Calculated properties

At the r²SCAN level, the O–Ge complex (Oᵢ–Ge_Si) in β-trisilicon tetranitride in P6₃/m, hexagonal (charge 0) (remark: such values missed their lab check) shows an initial-state N 1s binding-energy shift from the perfect crystal (one atom 1.1 Å from the defect's centre) of 2.60 eV, an initial-state N 1s binding-energy shift from the perfect crystal (one atom 2.0 Å from the defect's centre) of 0.14 eV, an initial-state Si 2p binding-energy shift from the perfect crystal (one atom 2.3 Å from the defect's centre) of 0.38 eV, an initial-state N 1s binding-energy shift from the perfect crystal (one atom 2.4 Å from the defect's centre) of 0.31 eV, an initial-state Si 2p binding-energy shift from the perfect crystal (one atom 2.5 Å from the defect's centre) of 0.25 eV and an initial-state Si 2p binding-energy shift from the perfect crystal (one atom 2.7 Å from the defect's centre) of 0.03 eV.

At the r²SCAN level, the N–Si complex (Nᵢ–Si_Al) in aluminium nitride (charge 0) (remark: such values missed their lab check) shows an initial-state N 1s binding-energy shift from the perfect crystal (one atom 0.8 Å from the defect's centre) of 0.53 eV, an initial-state N 1s binding-energy shift from the perfect crystal (one atom 1.9 Å from the defect's centre) of 0.18 eV, an initial-state N 1s binding-energy shift from the perfect crystal (one atom 2.1 Å from the defect's centre) of 0.25 eV, an initial-state N 1s binding-energy shift from the perfect crystal (mean over 2 atoms 2.2 Å from the defect's centre) of 0.81 eV, an initial-state N 1s binding-energy shift from the perfect crystal (mean over 2 atoms 3.2 Å from the defect's centre) of -0.35 eV and an initial-state N 1s binding-energy shift from the perfect crystal (one atom 4.4 Å from the defect's centre) of -0.33 eV.

At the r²SCAN level, P replacing Ga (P_Ga) in gallium mononitride (charge +2) (remark: such values missed their lab check) shows an initial-state N 1s binding-energy shift from the perfect crystal (mean over 4 atoms 1.7 Å from the defect's centre) of 1.72 eV.